Compound & Symmetry & Functional & AFQMC cohesive energy per unit volume [eV/Å³] \\
\hline
Mg2AsN3 & Cmc21 & derived from r2SCAN and from AFQMC on cohesion (with the RPA's size correction) & 0.346 \\
AlSiCN & P3m1 & derived from r2SCAN and from AFQMC on cohesion (with the RPA's size correction) & 0.590 \\
ZnAl2O4 spinel & Fd-3m & derived from r2SCAN and from AFQMC on cohesion (with the RPA's size correction) & 0.613 \\
ilmenite-type zinc metagermanate & - & derived from r2SCAN and from AFQMC on cohesion (with the RPA's size correction) & 0.461 \\
BaSiN2 & Cmce & derived from r2SCAN and from AFQMC on cohesion (with the RPA's size correction) & 0.357 \\
magnesium cyanamide & R$\bar{3}$m & derived from r2SCAN and from AFQMC on cohesion (with the RPA's size correction) & 0.497 \\